Calculated properties

With LAK on r²SCAN geometries, we obtain for an O atom (bonded to 1 In and 2 Ga at 1.84 to 2.18 Å) (the lower in coupling of 2 such) in amorphous InGaZnO4 of low density (5.53 g/cm³) (defect-free, quenched sample 4) (remark: such values missed their lab check; a learned potential made the glass) a quadrupole coupling C_Q of ¹⁷O of 4.93 MHz.
With LAK on r²SCAN geometries, we obtain for an O atom (bonded to 3 In and 1 Zn at 2.01 to 2.25 Å) in amorphous multicomponent oxide with In, Ga and Zn cations in a mole ratio of 5:1:3 (pristine, quenched model 1) (remark: such values missed their lab check; a learned potential made the glass; the sign means little, as η is near 1) a quadrupole coupling C_Q of ¹⁷O of 1.82 MHz.
Calculations on an O atom (bonded to 3 In and 1 Ga; 3.50 Å from the defect) at an O vacancy (charge +2; the missing O was bonded to 3 In; nearest metals In at 2.3 Å, In at 2.4 Å, In at 2.5 Å, In at 2.8 Å and Ga at 3.7 Å) in amorphous In-Ga mixed oxide with a molar In-to-Ga ratio of 3:1 with DFT-r2SCAN (remark: such values missed their lab check; a learned potential made the glass) yield a quadrupole coupling C_Q of ¹⁷O of 0.71 MHz and a field-gradient asymmetry η of 0.82.
With DFT-r2SCAN, we obtain for an O atom (bonded to 4 In; 3.66 Å from the defect) at an O vacancy holding two H (charge +2; as one H on metal and a hydroxyl; the missing O was bonded to 2 In and 1 Ga; nearest metals Ga at 1.9 Å, In at 2.3 Å, In at 2.3 Å, Ga at 3.6 Å and In at 3.7 Å) in amorphous In-Ga mixed oxide with a molar In-to-Ga ratio of 1:1 (remark: such values missed their lab check; a learned potential made the glass) a quadrupole coupling C_Q of ¹⁷O of -3.26 MHz and a field-gradient asymmetry η of 0.58.
With r²SCAN with semicore states, we obtain for an O atom (bonded to 3 Ga at 1.84 to 1.90 Å) in amorphous Ga-Zn mixed oxide with a molar Ga-to-Zn ratio of 1:2 (pristine, quenched model 2) (remark: such values missed their lab check; a learned potential made the glass) a quadrupole coupling C_Q of ¹⁷O of 4.74 MHz.
With DFT-r2SCAN, we obtain for an O atom (bonded to 3 In and 1 Zn; 3.64 Å from the defect) at an O vacancy holding one H (charge -1; as H on metal; the missing O was bonded to 3 In; nearest metals In at 1.9 Å, In at 2.0 Å, In at 2.4 Å, In at 2.7 Å and Zn at 4.0 Å) in amorphous In-Zn mixed oxide with a molar In-to-Zn ratio of 5:1 (remark: such values missed their lab check; a learned potential made the glass; the structure isn't a minimum in HSE06; it may ionize in a larger cell; metals trap two of the electrons, and in HSE06 such forms are almost never as stable as charge +1) a quadrupole coupling C_Q of ¹⁷O of -2.82 MHz and a field-gradient asymmetry η of 0.56.
Calculations on an O atom (bonded to 2 Ga and 1 Zn; 2.77 Å from the defect) at interstitial H (charge -1; as a hydroxyl; nearest metals Zn at 2.4 Å, Ga at 2.6 Å, Ga at 2.7 Å, Zn at 3.0 Å and Ga at 3.0 Å) in amorphous multicomponent oxide with In, Ga and Zn cations in a mole ratio of 1:1:2 with LAK on r²SCAN geometries (remark: such values missed their lab check; a learned potential made the glass; metals trap two of the electrons, and in HSE06 such forms are almost never as stable as charge +1) yield a quadrupole coupling C_Q of ¹⁷O of 5.04 MHz.
Calculations on an O atom (bonded to 3 In; 3.13 Å from the defect) at an O vacancy holding one H (charge -1; as H on metal; the missing O was bonded to 3 In; nearest metals In at 1.5 Å, In at 2.1 Å, In at 2.4 Å, Zn at 2.4 Å and In at 3.6 Å) in amorphous In-Zn mixed oxide with a molar In-to-Zn ratio of 2:1 with DFT-r2SCAN (remark: such values missed their lab check; a learned potential made the glass; it may ionize in a larger cell; metals trap two of the electrons, and in HSE06 such forms are almost never as stable as charge +1; includes a lasting rearrangement of the glass) yield a quadrupole coupling C_Q of ¹⁷O of -4.89 MHz and a field-gradient asymmetry η of 0.71.
With HSE06 on r²SCAN geometries, we obtain for an O atom (bonded to 2 In and 2 Zn at 2.01 to 2.17 Å) in amorphous multicomponent oxide with In, Ga and Zn cations in a mole ratio of 1:1:4 (pristine, quenched model 3) (remark: such values missed their lab check; a learned potential made the glass) a quadrupole coupling C_Q of ¹⁷O of -3.70 MHz.
With HSE06 on r²SCAN geometries, we obtain for an O atom (bonded to 2 Ga and 1 Zn; 3.14 Å from the defect) at an O vacancy (charge 0; the missing O was bonded to 3 Ga; nearest metals Ga at 1.5 Å, Ga at 1.7 Å, Ga at 2.6 Å, Ga at 3.4 Å and Zn at 3.4 Å) in amorphous multicomponent oxide with In, Ga and Zn cations in a mole ratio of 1:2:1 (remark: such values missed their lab check; a learned potential made the glass) a quadrupole coupling C_Q of ¹⁷O of -4.87 MHz.
Calculations on an O atom (bonded to 3 Ga; 2.50 Å from the defect) at interstitial H (charge +1; as a hydroxyl; nearest metals Ga at 2.2 Å, Ga at 2.3 Å, Ga at 2.6 Å, Ga at 2.9 Å and Ga at 2.9 Å) in non-crystalline Ga2O3 with DFT-r2SCAN (remark: such values missed their lab check; a learned potential made the glass; includes a lasting rearrangement of the glass) yield a quadrupole coupling C_Q of ¹⁷O of 5.54 MHz and a field-gradient asymmetry η of 0.18.
With DFT-r2SCAN, we obtain for an O atom (bonded to 4 In; 3.94 Å from the defect) at interstitial H (charge -1; as a hydroxyl; nearest metals In at 2.6 Å, In at 2.7 Å, In at 2.8 Å, In at 2.8 Å and Zn at 3.1 Å) in amorphous multicomponent oxide with In, Ga and Zn cations in a mole ratio of 4:2:3 (remark: such values missed their lab check; a learned potential made the glass; it may ionize in a larger cell; metals trap two of the electrons, and in HSE06 such forms are almost never as stable as charge +1; includes a lasting rearrangement of the glass) a quadrupole coupling C_Q of ¹⁷O of 2.65 MHz and a field-gradient asymmetry η of 0.27.
Calculations on an O atom (bonded to 2 In and 2 Zn; to 1 In and 3 Zn without the defect; 3.42 Å from the defect) at interstitial H (charge +1; as a hydroxyl; nearest metals Zn at 2.5 Å, Ga at 2.5 Å, In at 2.6 Å, In at 2.8 Å and In at 2.9 Å) in amorphous In-Ga-Zn oxide (In:Ga:Zn = 3:1:2) with DFT-r2SCAN (remark: such values missed their lab check; a learned potential made the glass; the sign means little, as η is near 1) yield a quadrupole coupling C_Q of ¹⁷O of 1.74 MHz and a field-gradient asymmetry η of 0.97.
Calculations on an O atom (bonded to 4 Zn; 3.56 Å from the defect) at interstitial H (charge +1; as a hydroxyl; nearest metals Zn at 2.3 Å, Zn at 2.4 Å, Zn at 2.5 Å, Zn at 2.6 Å and Zn at 2.7 Å) in amorphous In-Zn oxide (In:Zn = 1:3) with LAK on r²SCAN geometries (remark: such values missed their lab check; a learned potential made the glass) yield a quadrupole coupling C_Q of ¹⁷O of -2.28 MHz.
Calculations on an O atom (bonded to 3 In and 1 Zn; 3.94 Å from the defect) at interstitial H (charge +1; as a hydroxyl; nearest metals Zn at 2.5 Å, Zn at 2.5 Å, In at 2.8 Å, In at 2.9 Å and In at 3.1 Å) in amorphous In-Zn mixed oxide with a molar In-to-Zn ratio of 1:1 with HSE06 on r²SCAN geometries (remark: such values missed their lab check; a learned potential made the glass; the sign means little, as η is near 1) yield a quadrupole coupling C_Q of ¹⁷O of -2.70 MHz.
With HSE06 on r²SCAN geometries, we obtain for an O atom (bonded to 1 In and 2 Ga; 3.50 Å from the defect) at interstitial H (charge -1; as H on metal; nearest metals Ga at 1.7 Å, Ga at 1.8 Å, Ga at 2.3 Å, Ga at 2.8 Å and In at 3.3 Å) in amorphous In-Ga mixed oxide with a molar In-to-Ga ratio of 1:5 (remark: such values missed their lab check; a learned potential made the glass; usually not the lowest form at this charge) a quadrupole coupling C_Q of ¹⁷O of 5.77 MHz.
With HSE06 on r²SCAN geometries, we obtain for an O atom (bonded to 4 In at 2.12 to 2.47 Å) in amorphous In-Ga-Zn oxide (In:Ga:Zn = 2:1:1) (defect-free, quenched sample 3) (remark: such values missed their lab check; a learned potential made the glass) a quadrupole coupling C_Q of ¹⁷O of 3.24 MHz.
Calculations on an O atom (bonded to 2 In and 2 Zn; 3.70 Å from the defect) at an O vacancy (charge 0; the missing O was bonded to 1 In and 3 Zn; nearest metals In at 1.9 Å, Zn at 2.0 Å, Zn at 2.5 Å, Zn at 2.6 Å and Zn at 3.3 Å) in amorphous In-Zn mixed oxide with a molar In-to-Zn ratio of 1:2 with HSE06 on r²SCAN geometries (remark: such values missed their lab check; a learned potential made the glass; the structure isn't a minimum in HSE06; includes a lasting rearrangement of the glass) yield a quadrupole coupling C_Q of ¹⁷O of 2.94 MHz.
With HSE06 on r²SCAN geometries, we obtain for an O atom (bonded to 1 Ga and 3 Zn; 2.88 Å from the defect) at an O vacancy (charge +2; the missing O was bonded to 1 Ga and 3 Zn; nearest metals Ga at 2.5 Å, Zn at 2.6 Å, Zn at 2.7 Å, Zn at 2.8 Å and Ga at 3.6 Å) in amorphous Ga-Zn mixed oxide with a molar Ga-to-Zn ratio of 1:1 (remark: such values missed their lab check; a learned potential made the glass; includes a lasting rearrangement of the glass) a quadrupole coupling C_Q of ¹⁷O of -1.54 MHz.
Calculations on an O atom (bonded to 1 In, 1 Ga and 1 Zn; 2.21 Å from the defect) at interstitial H (charge -1; as a hydroxyl; nearest metals Zn at 2.4 Å, Zn at 2.5 Å, Ga at 2.5 Å, Zn at 2.8 Å and In at 3.1 Å) in amorphous multicomponent oxide with In, Ga and Zn cations in a mole ratio of 1:3:2 with HSE06 on r²SCAN geometries (remark: such values missed their lab check; a learned potential made the glass; metals trap two of the electrons, and in HSE06 such forms are almost never as stable as charge +1; includes a lasting rearrangement of the glass) yield a quadrupole coupling C_Q of ¹⁷O of 4.41 MHz.
With DFT-r2SCAN, we obtain for an O atom (neighbours In at 2.04 Å (which has 5 O), In at 2.22 Å (5 O), In at 2.24 Å (6 O); 2.84 Å from the defect) at an O vacancy holding one H (charge -1; as H on metal; the missing O was bonded to 4 In; nearest metals In at 2.2 Å, In at 2.4 Å, In at 2.5 Å, In at 2.6 Å and In at 2.6 Å) in amorphous multicomponent oxide with In, Ga and Zn cations in a mole ratio of 10:1:1 (remark: such values missed their lab check; a learned potential made the glass; it may ionize in a larger cell; metals trap two of the electrons, and in HSE06 such forms are almost never as stable as charge +1) a quadrupole coupling C_Q of ¹⁷O of 4.37 MHz and a field-gradient asymmetry η of 0.58.